TcK2BrCl5 in I4mm, tetragonal was studied in r2SCAN+rVV10, where its E_hull equals 5 meV atom⁻¹, its E_coh per atom equals 3.47 eV atom⁻¹ and its density ρ equals 3.03 g/cm^3. MgCaNa2Sb2 in Pmc21, orthorhombic was studied in r2SCAN+rVV10, where its shortest Mg–Sb distance equals 2.83 Å, its shortest Na–Sb distance equals 3.07 Å and its shortest Ca–Sb distance equals 3.15 Å. PuHF4 in Cmcm, orthorhombic was studied in r2SCAN+U, where its absolute value of the spin moment μS at the Pu site (SOC included) equals 4.25 μ_B. Within DFT (r2SCAN), Zn9Hf2Y in R-3m, rhombohedral is found to have a volume per atom of 16.2 Å^3/atom. Within r2SCAN+rVV10, PaCeRb2Te4 in P2/m, monoclinic is found to have a saturation magnetization of 0.11 T and a Fermi-level spin polarization of 99 %. Within DFT (r2SCAN), Y5Ir2 in C2/c is found to have a ⟨V_Bader⟩(Y) of 20.5 Å^3 and a ⟨V_Bader⟩(Ir) of 41.1 Å^3. Fe2CuS4 in R3m, rhombohedral was studied in DFT (r2SCAN), where its ⟨V_Bader⟩(Cu) equals 13.1 Å^3, its ⟨V_Bader⟩(Fe) equals 9.1 Å^3 and its ⟨V_Bader⟩(S) equals 19.4 Å^3. Within DFT (r2SCAN), Ag4Au5Ga in P-1 is found to have an orbital-resolved DOS at EF for Ag 4d (eV⁻¹ per Ag atom) of 0.045, an orbital-resolved DOS at EF for Au 5d (eV⁻¹ per Au atom) of 0.086, an orbital-resolved DOS at EF for Ga 4s (eV⁻¹ per Ga atom) of 0.12 and an orbital-resolved DOS at EF for Ga 4p (eV⁻¹ per Ga atom) of 0.48. TiMg in P4/nmm, tetragonal was studied in DFT (r2SCAN), where its orbital-resolved DOS at EF for Ti 3d (eV⁻¹ per Ti atom) equals 0.77. Cu4Li3F12 in Im-3, cubic was studied in DFT (r2SCAN), where its magnetic moment at the Cu site equals 0.92 μ_B and its magnetic moment at the F site equals 0.11 μ_B. Within DFT (r2SCAN), Sn3La5As in P63/mcm, hexagonal is found to have an interband contribution to ε2 at 3 eV of 11 and an interband contribution to ε2 at 5 eV of 9.2. Within DFT (r2SCAN), LiPSe2 in Cc is found to have an energy offset between the first and second valence bands of 0.21 eV. Within DFT (r2SCAN), FeV11B8 in P2/m, monoclinic (remark: metallic, and in good metals electrons carry most of the heat) is found to have a K/G of 1.25, a vl of 9.54 km s⁻¹, a sound velocity vT (shear mode) of 5.94 km s⁻¹, a mean acoustic wave velocity of 6.55 km s⁻¹, a Debye temperature (ΘD) of 915 K and an amorphous limit of the lattice thermal conductivity of 2.6 W/m-K. Zr3Li5S8 in R-3m, rhombohedral was studied in DFT (r2SCAN), where its mean Bader effective charge QB of Li equals 0.90 e, its mean Bader effective charge QB of Zr equals 2.13 e and its mean Bader effective charge QB of S equals -1.36 e. Within r2SCAN+rVV10, Sb-121 Moessbauer spectrometry of Tl2KSb in Cmcm, orthorhombic is found to have a Sb Mössbauer shift δ (w.r.t. InSb) of -1.23 mm/s, a Sb quadrupole coupling constant of 7.95 mm/s, an EFG tensor eigenvalue Vzz for Sb of -18.1 ×10²¹ V/m² and a Sb-site field-gradient asymmetry parameter of 0.59. Within DFT (r2SCAN), RuBa2O5 in I4mm, tetragonal is found to have a K/G of 2.46, a vl of 3.94 km s⁻¹, a sound velocity vT (shear mode) of 2.02 km s⁻¹, a mean acoustic wave velocity of 2.27 km s⁻¹, a Debye temperature (ΘD) of 260 K and an amorphous limit of the lattice thermal conductivity of 0.66 W/m-K.